Computed values

| Compound | Symmetry | System | Method | Remark | Result |
|---|---|---|---|---|---|
| the gas-phase reaction HfEt4 + HF → HfEt3F + C2H6 | - | - | CCSD(T)//PBE0-D3(BJ) | - | ΔH(298 K) of reaction -251.0 kJ mol⁻¹ |
| S substituting for Co at the coincidence interface of B20 CoSi(001) with Ru(0001) | - | one solute atom per 0.96 nm², with Ru strained 2.5% and -1.4% to fit a 5:15 surface-cell match at 11.6° rotation | PBEsol | the same calculation in r2SCAN missed its lab check; an idealized interface, with no sites tried inside the Ru; the interface was relaxed in a higher electronic state; the conductor would break within itself first | Rice-Wang embrittlement energy per solute atom, signed negative for embrittlers and positive for cohesion enhancers, solute ending up on the CoSi fracture surface -1.62 eV |
| single N2 molecule in an interstitial position in amorphous InGaZnO4 cooled from the melt at 270 K/ps | - | void-adjacent site where it sits as molecular N2 in charge state 0, one N bonded to In at 2.53 Å and the other to no metal, E_F at the CBM, relative to N2 gas | HISS | a learned potential made the glass; not checked against measurements; without dispersion; one site in one model | energy of formation for charge state 0 0.53 eV |
| F dopant at the O site of amorphous In-Zn-O with cation ratio In:Zn = 2:1 | - | O site with Zn–O = 1.90 Å and In–O = 2.05, 2.08 Å before defect formation, E_F = E_CBM, chemical potentials from ½F2 and ½O2 | HSE06 | a learned potential made the glass; not checked against measurements; one site in one model; the ion has left its site, so it's more like an interstitial near a neutral vacancy; includes a lasting rearrangement of the glass | energy of formation for charge state -1 0.38 eV |
| hydroxylated α-cristobalite SiO2(101) (single silanols, 4.9 OH/nm²) | - | O atom (in C6H17HfN2O2; bonded to O and Hf) of the adsorbed product of the step O-Hf(NEtMe)3* + H2O2 → O-Hf(NEtMe)2(OOH)* + HNEtMe (earlier: Hf(NEtMe)4 binds at O-H and loses NEtMe as HNEtMe), surface coverage 0.61 nm⁻² | r2SCAN+rVV10 | the product may have lower forms | O–O bond length 1.49 Å; O–Hf bond length 2.05 Å; perpendicular height above the outermost heavy atom of the adsorbate-free substrate 2.3 Å |
| gas-phase DI channel e⁻ + SiFCl2Br → 2e⁻ + SiCl2Br⁺ + F | - | - | ωB97M-V//ωB97X-D3(BJ) | not checked against measurements | thermochemical reaction threshold ΔE(0 K) 14.24 eV |
| (2×1) Si(100) with Cl on every dimer atom, one each | - | etch step (*Ge)(*Si)SiCl2 + Cl2(g) → (*Si)SiCl3 + *GeCl (Cl2 breaking the Si-Ge back bond; once the site has reacted with 1 Cl2; Ge in place of one of the site's Si neighbours), surface unit cell of 1.18 nm² | transition-state theory on r2SCAN+rVV10 | this method missed its lab check on barriers; a lower path may exist; includes the strain of a crowded layer | log10 of the gas-surface reaction rate per open site in s⁻¹ at 1 Torr and 25 °C, gas phase as the initial state -4.3; log10 of the gas-surface reaction rate per open site in s⁻¹ at 1 Torr and 250 °C, gas phase as the initial state -1.4; log10 of the gas-surface reaction rate per open site in s⁻¹ at 1 Torr and 600 °C, gas phase as the initial state 0.3; log10 of the first-order rate constant in s⁻¹ for reaction of the adsorbed reactant at 25 °C 3.1; log10 of the first-order rate constant in s⁻¹ for reaction of the adsorbed reactant at 250 °C 6.7 |
| (001) facet of monoclinic HfO2 hydroxylated to 7.6 bridging OH sites per nm² | - | band of the O-H stretch of hydrogen-bonded OH bonded to two Hf (the higher in wavenumber of 2 such; one mode per cell) at the reacting site after the step O-H* + SiMe3(NMe2) → O-SiMe3* + HNMe2, 1.1 nm² supercell | PBEsol | not checked against measurements; the product may have lower forms; rough, from few k-points | I_IR per cell (in-plane, x + y) 1500 km/mol |
| amorphous In-Zn oxide (In:Zn = 1:5) | - | O atom (of those within 4 Å) whose 1s level changes most at interstitial H (charge -1) | LAK ΔSCF on r2SCAN geometries | not checked against measurements; a learned potential made the glass; most sites probably have a lower form | site-to-site variation (1σ) in the O 1s core-level shift across 8 sites 0.32 eV |
| zinc-blende GaP | F-43m | Ge on P's site, in its lowest form at each charge | DD-r2SCAN | not checked against measurements | triply degenerate eigenvalue of the elastic dipole tensor (q = -1, E_F = E_v, > 0 for dilatation of the crystal) 3.2 eV |
| dangling bond on an N atom bonded to two Si, near the Si3N4–Si(001) interface | - | 3.1 Å into the amorphous Si3N4 from interface 1, total charge 0, reaction: N• + H2 → N-H + H | LC-ωPBE | one path at one site in one model; not checked against measurements | apparent activation energy relative to the separated neutral dangling bond and gas-phase H2 0.62 eV; reaction energy for infinitely separated reactants and products -0.39 eV |
| charge-compensated Cr-doped tetragonal ZrO2 (P42/nmc) with Cr on 12.5% of cation sites and vacancies on 3.12% of O sites | - | fully relaxed, single Zr28Cr4O62 SQS | r2SCAN+rVV10 | this method missed its lab check; the tetragonal cell is distorted, and is tetragonal only on average | E − E_Pca2_1 -21.3 meV per formula unit |
| SiH2N(CH3)2* ⟶ SiHN(CH3)2* + H* dissociation on the mixed Ru/Si-terminated (110) facet of RuSi (CsCl type) | - | - | RPBE//rev-vdW-DF2 | - | reaction barrier measured from the adsorbed reactant 0.51 eV |
| reaction CH2NH2(g) → NH2(g) + CH2(g) | - | parent molecule: aminomethyl radical | CCSD(T)//ωB97X-D3(BJ) | not checked against measurements | bond cleavage energy at 0 K 4.28 eV |
| TaCoB2 | Pnma, #62 | after r2SCAN structural relaxation, unit cell with b < a < c | HSE06 | - | ρλ along the a axis at constant λ 59.1 ×10⁻¹⁶ Ω m²; product of bulk resistivity and electron mean free path for current along b, with constant mean free path 35.5 ×10⁻¹⁶ Ω m²; ρλ along the c axis at constant λ 27.2 ×10⁻¹⁶ Ω m²; product of bulk resistivity and electron mean free path ρ_0λ (constant λ, conductivity averaged over directions) 36.6 ×10⁻¹⁶ Ω m² |
| S-substituted GaAs (F-43m, 1.56% S occupancy on the As site, 3.4×10²⁰ cm⁻³) | - | periodic arrangement of neutral dopant atoms, cell size and shape as in the undoped r2SCAN bulk | r2SCAN | the same calculation in HSE06 missed its lab check | spin–orbit coupling (SOC) correction to the optical mass for rigid-band filling of the pure host to the same electron density 1 % |